First-principles data

Formula  Case  Functional  Remark  Result
aqueous conversion of [Bi(H2O2)(OH)(H2O)4]²⁺ (pentagonal pyramidal, singlet, ligand bound by 1 OH, protonated at O and coordinated O) to [Bi(HO2)(H2O)6]²⁺ (pentagonal bipyramidal, singlet, ligand bound by 1 O, protonated at O)  balanced by liquid water; ligand, in any protonation state: peroxide  ωB97M-V/SMD//B3LYP-D4 with 12 explicit outer waters and a learned potential's vibrations  not checked against measurements; unsure by about 10 kJ/mol  standard Gibbs free energy change at 25 °C 13.0 kJ mol⁻¹
*SiH$_3$F → *SiH$_2$F + *H on C54-TiSi$_2$(111) (Si-terminated)  -  r2SCAN+rVV10//rev-vdW-DF2  not checked against measurements  reaction energy for separately adsorbed reactants and products -0.28 eV
a-InGaZnO (In:Ga:Zn = 1:2:1)  O atom (bonded to 3 Ga at 1.83 to 1.95 Å), no defects, quench #2  HSE06 on r2SCAN geometries  such values missed their lab check; a learned potential made the glass  oxygen-17 quadrupolar coupling C_Q 5.17 MHz
overlayer of PF$_3$ on Si-terminated NiSi$_2$(111)  1.15 nm² of surface per periodic cell  harmonic free energies on r2SCAN+rVV10//rev-vdW-DF2  not checked against measurements; rough, and ignores reactions  equilibrium coverage at 200 °C and 10 Pa PF$_3$ 0.0 per nm²; equilibrium coverage at 300 °C and 10 Pa PF$_3$ 0.0 per nm²; equilibrium coverage at 400 °C and 10 Pa PF$_3$ 0.0 per nm²